Calculated properties

crystal, system, theory, remark, result
amorphous SiO₂ with 4.1 OH/nm², "reaction O-H* + HfCl4 → O-HfCl3* + HCl at a full inhibitor layer of 1,3-dimethylimidazol-2-ylidene (bound by IMe + H* → C5H9N2*; 0.7 per nm²), supercell area of 1.45 nm²", r2SCAN+rVV10, not checked against measurements; one patch of a glass that a learned potential made; the slab has a lower form, "energy of the transition state with respect to the separated reactants -1.54 eV; transition-state energy relative to the adsorbed state 0.84 eV; change in transition-state energy due to the inhibitor (inhibited − uninhibited, most favorable site on each) -0.81 eV; reaction energy to the adsorbed products, relative to the separated reactants -1.88 eV; overall energy change of reaction from isolated reactants to isolated products -1.49 eV"
clean Ru(0001) surface, "reaction HfCpCl3 → Hf(C5H5)Cl2* + Cl* (HfCpCl3 = trichloro(cyclopentadienyl)hafnium) at a full inhibitor layer of (dimethylamino)trimethylsilane (bound by SiMe3(NMe2) → SiC5H14N* + ½ H2; 1.9 per nm²), less one molecule per cell,, supercell area of 1.57 nm²", optB88-vdW//r2SCAN+rVV10, not checked against measurements; an unconfirmed saddle, "energy of the transition state with respect to the separated reactants -2.26 eV; transition-state energy relative to the adsorbed state 0.20 eV; change in transition-state energy due to the inhibitor (inhibited − uninhibited, most favorable site on each) 0.02 eV"
amorphous Al2O3, "reaction Al-O + NH3 → Al-NH2 + H-O of one molecule with one Al-O bond, at one 1.88 Å bond picked for a low transition state, with the attacked Al bonded to 5 O, and the leaving O to 3 Al at angles of 94° and 131° to the bond", r2SCAN+rVV10, "barely checked against measurements; a learned potential made the glass; other bonds change too; probably about 0.2 eV too low, to judge by coupled cluster on molecules; the search is unsure in glasses with a metal; the attacked bond doesn't fully break", transition-state energy relative to the gas-phase molecule and pristine glass 0.37 eV
amorphous Si3N4 with 4.3 NH2 and 4.3 NH per nm², "reaction [C5H9O2]* + Hf(NMe2)4 → NMe2* + [C5H9O2]Hf(NMe2)3 (Hf(NMe2)4 = tetrakis(dimethylamido)hafnium) at a full inhibitor layer of pivalic acid (bound by tBuCOOH + NH2* → C5H9O2* + NH3; 3.4 per nm²), 1.16 nm² cell", r2SCAN+rVV10, "not checked against measurements; from a constrained structure, not a true saddle; its edge-sharing tetrahedra may be unusually reactive; one patch of a glass that a learned potential made; other bonds change too; the slab has a lower form", energy of the transition state with respect to the separated reactants 5.06 eV; transition-state energy relative to the adsorbed state 5.71 eV
amorphous HfO₂ with 6.7 OH/nm², "reaction [C2H5O]* + HfI4 → I* + [C2H5O]HfI3 at a full inhibitor layer of ethanol (bound by EtOH + OH* → C2H5O* + H2O; 5.9 per nm²), less one molecule per cell,, supercell area of 1.19 nm²", r2SCAN+rVV10, "not checked against measurements; a lower path may exist; from a constrained structure, not a true saddle; one patch of a glass that a learned potential made; the top may be a constrained point on the way into the layer", energy of the transition state with respect to the separated reactants -0.01 eV
bare W(110), "reaction [C2H3O2]* + Hf(NEtMe)4 → NEtMe* + [C2H3O2]Hf(NEtMe)3* (Hf(NEtMe)4 = tetrakis(ethylmethylamido)hafnium) at a full inhibitor layer of acetic acid (bound by AcOH → C2H3O2* + ½ H2; 7.4 per nm²), less one molecule per cell,, 1.48 nm² cell", r2SCAN+rVV10, "not checked against measurements; from a constrained structure, not a true saddle", energy of the transition state with respect to the separated reactants 3.56 eV; transition-state energy relative to the adsorbed state 4.16 eV
"SiN:H (amorphous, H content 20 at.%, model Si₄₄N₆₂H₂₆)", "reaction Si-N + H2S → Si-SH + H-N of one molecule with one Si-N bond, at one 1.79 Å bond picked for a low transition state, for a low product and as typical, with the attacked Si bonded to 1 H and 3 N, and the leaving N to 1 H and 2 Si at angles of 109° and 136° to the bond", rev-vdW-DF2 on r2SCAN+rVV10 geometries, "barely checked against measurements; the glass is a bond-switching model; probably about 0.2 eV too low, to judge by coupled cluster on molecules; includes a lasting rearrangement of the glass", transition-state energy relative to the gas-phase molecule and pristine glass 0.20 eV
porous carbon-doped oxide (SiCOH) with a methyl-to-silicon ratio of 2:3 (Si₂₇C₁₈O₄₅H₅₄ supercell), "reaction Si-CH3 + H2O → Si-OH + CH4 of one molecule with one Si-CH3 bond, scission of one 1.84 Å bond chosen for its low-energy product, with 3 O and 1 C around the attacked silicon and 3 H and 1 Si around the leaving carbon, whose other bonds lie 110°, 111° and 111° from it", r2SCAN on r2SCAN+rVV10 geometries, "barely checked against measurements; the glass is a bond-switching model; probably about 0.2 eV too low, to judge by coupled cluster on molecules", transition-state energy relative to the gas-phase molecule and pristine glass 1.90 eV; transition-state energy above the molecule's lowest state beside the bond 2.01 eV